Computed values

formula, space group, system, functional, remark, total magnetization of the cell [μB], largest local magnetic moment (spin contribution) [μB]
Föppl-structure LiO, -, "substitutional Ni impurity at the Li site (NiLi) (site 2 of 2), 1 out of 16", r2SCAN, doubtful, 3, 1.864
K2H2AlOF5, Cmcm, "substitutional Co impurity at the Al site (CoAl), 1 out of 4", PBEsol, -, 4, 3.043